Calculated properties

- Cd1 P4 Si2 Zn1 in I-4: HSE06 calculated E$_{gap}$ 2.12 eV
- As2 K3 Na6 P1 in Immm: r2SCAN+D3(BJ)+SOC calculated E$_{gap}$ 1.24 eV
- Ag2 Ga2 S1 Te3 in C2: HSE06 calculated E$_{gap}$ 1.37 eV
- Ag1 Al1 Ga2 Y1 in F222: HSE06 calculated E$_{gap}$ 0.00 eV